Compound	Space group	Functional	Remark	ΔE_mix vs. Imm2 GeSc₂SeTe₃ and Imm2 GeSc₂SeS₃ [meV atom⁻¹]
GeSc₂SeTe₂S	Imm2	PET-OMAD-S (machine-learned potential)	doubtful: the cell and its end members may not have kept one structure	39.97